{"compound": "reaction cyclo[CCHCHCHCHCH]* → cyclo[CCCHCHCHCH]* + H* on Si/Ti-terminated C54-TiSi₂(131) (axes a < b < c)", "method": "harmonic transition-state theory on rev-vdW-DF2", "remark": "this method missed its lab check on barriers", "log10 of the forward rate constant in s⁻¹ (200 °C)": 5.4, "log10 of the forward rate constant in s⁻¹ (300 °C)": 6.8, "log10 of the forward rate constant in s⁻¹ (400 °C)": 7.8, "log10 of the backward rate constant in s⁻¹ (300 °C, per site at unit coverages)": 7.7}
{"compound": "CH₃NH(ads) → CH₃N(ads) + H(ads) on HfSi(210) (Si termination, b < c < a setting)", "method": "harmonic transition-state theory on r2SCAN+rVV10//rev-vdW-DF2", "remark": "the same calculation in rev-vdW-DF2 missed its lab check on barriers", "log10 of the forward rate constant in s⁻¹ (200 °C)": 5.8, "log10 of the forward rate constant in s⁻¹ (300 °C)": 7.1, "log10 of the forward rate constant in s⁻¹ (400 °C)": 8.1, "log10 of the backward rate constant in s⁻¹ (300 °C, per site at unit coverages)": 0.0}
{"compound": "dissociation of adsorbed Al(CH₃)₂Cl into adsorbed Al(CH₃)Cl and CH₃ on the Al/Sc-terminated Al₃Sc(111) surface bearing 4.3 N(CH₃)₂ per nm²", "system": "1.16 nm² cell", "method": "harmonic transition-state theory on optB88-vdW//rev-vdW-DF2", "remark": "the same calculation in rev-vdW-DF2 missed its lab check on clean surfaces' barriers; the surface itself rearranges; the layer rearranges into a higher form than its reference, and a lower one may exist; an adsorbed state may be short-lived; the saddle has no imaginary mode on a rigid slab; may be too fast, as any rise to the separated fragments isn't counted", "log10 of the forward rate constant in s⁻¹ (200 °C)": -12.7, "log10 of the forward rate constant in s⁻¹ (300 °C)": -8.5, "log10 of the forward rate constant in s⁻¹ (400 °C)": -5.5}
{"compound": "elementary step AlI₃* + NiCl₂* → AlClI₃* + NiCl* on Al-terminated Ni₂Al₃(101̄1)", "method": "harmonic transition-state theory on RPBE//rev-vdW-DF2", "remark": "further bonds break past the saddle", "log10 of the forward rate constant in s⁻¹ (200 °C, per site at unit coverages)": -3.0, "log10 of the forward rate constant in s⁻¹ (300 °C, per site at unit coverages)": -0.2, "log10 of the forward rate constant in s⁻¹ (400 °C, per site at unit coverages)": 1.7}
{"compound": "the reaction Ru(cymene)(tmm)* → Ru(cymene)* + tmm* on Ru(0001) precovered with 5.0 O per nm²", "system": "1.59 nm² cell, cymene: p-cymene, tmm: trimethylenemethane", "method": "harmonic transition-state theory on r2SCAN+rVV10//rev-vdW-DF2", "remark": "the same calculation in rev-vdW-DF2 missed its lab check on clean surfaces' barriers; the path may rise further; only an estimate, as no saddle converged; may be too fast, as any rise to the separated fragments isn't counted", "log10 of the forward rate constant in s⁻¹ (200 °C)": -1.0, "log10 of the forward rate constant in s⁻¹ (300 °C)": 1.5, "log10 of the forward rate constant in s⁻¹ (400 °C)": 3.3}
{"compound": "elementary step Rh(acac)3* → Rh(acac)2* + acac* on Rh(111) with 0.6 acac nm⁻² preadsorbed", "system": "1.57 nm² cell, acac: acetylacetonate", "method": "harmonic transition-state theory on optB88-vdW//rev-vdW-DF2", "remark": "the same calculation in rev-vdW-DF2 missed its lab check on clean surfaces' barriers; an earlier saddle may be higher; may be too fast, as any rise to the separated fragments isn't counted", "log10 of the forward rate constant in s⁻¹ (200 °C)": -3.3, "log10 of the forward rate constant in s⁻¹ (300 °C)": -0.3, "log10 of the forward rate constant in s⁻¹ (400 °C)": 1.8}
{"compound": "decomposition of chemisorbed or physisorbed SiCl₂F₂ to surface-bound SiCl₂F and F on Co/Si-terminated CoSi₂(110)", "method": "harmonic transition-state theory on r2SCAN+rVV10//rev-vdW-DF2", "remark": "the same calculation in rev-vdW-DF2 missed its lab check on barriers; DFT didn't follow the whole path", "log10 of the forward rate constant in s⁻¹ (200 °C)": 3.0, "log10 of the forward rate constant in s⁻¹ (300 °C)": 4.5, "log10 of the forward rate constant in s⁻¹ (400 °C)": 5.6, "log10 of the backward rate constant in s⁻¹ (300 °C, per site at unit coverages)": -0.6, "log10 of the reaction probability per collision from the gas (300 °C)": -8.2}
{"compound": "the reaction CH3CN* → CH2CN* + H* on Al/Co-terminated CoAl(110) precovered with 14.3 Al per nm²", "system": "0.91 nm² cell", "method": "harmonic transition-state theory on r2SCAN+rVV10//rev-vdW-DF2", "remark": "the same calculation in rev-vdW-DF2 missed its lab check on clean surfaces' barriers; the slab's lower magnetic state isn't used", "log10 of the forward rate constant in s⁻¹ (200 °C)": 2.5, "log10 of the forward rate constant in s⁻¹ (300 °C)": 4.2, "log10 of the forward rate constant in s⁻¹ (400 °C)": 5.5, "log10 of the backward rate constant in s⁻¹ (300 °C, per site at unit coverages)": 0.1, "log10 of the reaction probability per collision from the gas (300 °C)": -0.3}
{"compound": "reaction Cu(hfac)(vtms)* + H* → Cu(vtms)* + Hhfac* on Al/Cu-terminated η2-CuAl(001) (axes b < c < a)", "system": "Hhfac: hexafluoroacetylacetone (enol), hfac: hexafluoroacetylacetonate, vtms: vinyltrimethylsilane, SiC5H12", "method": "harmonic transition-state theory on rev-vdW-DF2", "remark": "this method missed its lab check on barriers; the saddle is only one stage's, and another may be higher; DFT didn't follow the whole path", "log10 of the forward rate constant in s⁻¹ (200 °C, per site at unit coverages)": -2.0, "log10 of the forward rate constant in s⁻¹ (300 °C, per site at unit coverages)": 0.6, "log10 of the forward rate constant in s⁻¹ (400 °C, per site at unit coverages)": 2.4, "log10 of the backward rate constant in s⁻¹ (300 °C, per site at unit coverages)": 1.4}
{"compound": "reaction MoH2Cp2* → MoH2(Cp)* + (Cp)* on Si-terminated tetragonal MoSi2(112) precovered with 3.0 (Cp) per nm²", "system": "1.65 nm² cell", "method": "harmonic transition-state theory on r2SCAN+rVV10//rev-vdW-DF2", "remark": "the same calculation in rev-vdW-DF2 missed its lab check on clean surfaces' barriers; the saddle has no imaginary mode on a rigid slab; the search may have missed a lower arrangement of the layer; a lower path may have been missed; DFT didn't follow the whole path; may be too fast, as any rise to the separated fragments isn't counted", "log10 of the forward rate constant in s⁻¹ (200 °C)": -6.6, "log10 of the forward rate constant in s⁻¹ (300 °C)": -3.0, "log10 of the forward rate constant in s⁻¹ (400 °C)": -0.4, "log10 of the reaction probability per collision from the gas (300 °C, if the layer doesn't block it)": -12.1}
{"compound": "surface reaction HI(a) → H(a) + I(a) on Si-terminated ZrSi₂(021), indexed with c < a < b", "method": "harmonic transition-state theory on r2SCAN+rVV10//rev-vdW-DF2", "remark": "the same calculation in rev-vdW-DF2 missed its lab check on barriers; the saddle is mainly another motion than the bond's breaking", "log10 of the forward rate constant in s⁻¹ (200 °C)": 11.5, "log10 of the forward rate constant in s⁻¹ (300 °C)": 11.8, "log10 of the forward rate constant in s⁻¹ (400 °C)": 12.0, "log10 of the backward rate constant in s⁻¹ (300 °C, per site at unit coverages)": -6.7, "log10 of the reaction probability per collision from the gas (300 °C)": -0.1}
{"compound": "CH₂CHCH₂ loss from Ir(CH₂CHCH₂)₃* to give Ir(CH₂CHCH₂)₂* and CH₂CHCH₂* on Ir(111) with a pre-existing adlayer of 1.9 CH₂CHCH₂ per nm²", "system": "1.61 nm² cell", "method": "harmonic transition-state theory on RPBE//rev-vdW-DF2", "remark": "may be too fast, as any rise to the separated fragments isn't counted; the reactant is unbound in this method, so this means little", "log10 of the forward rate constant in s⁻¹ (200 °C)": 11.9, "log10 of the forward rate constant in s⁻¹ (300 °C)": 12.2, "log10 of the forward rate constant in s⁻¹ (400 °C)": 12.5}